## Mo, (111) slab, film 5.4 angstroms in thickness
GGA-PBEsol results
work function: 4.10 eV
experiment: work function 4.37 eV (single crystal, (111) face, recommended from several methods)